Computed values

According to r2SCAN+U shifted to the HSE06 gap, CoIn₂SnO₆ in R3, no. 146 has a calculated onset–gap separation (E_onset − E_gap) of 1.15 eV, a photon energy hν at the 10 per micron onset of direct absorption of 4.12 eV, a direct contribution to the absorption coefficient at 589 nm of 0.00 per μm and a theoretical maximum power conversion efficiency of a 0.5 μm thick solar cell from direct absorption of 3.9 %.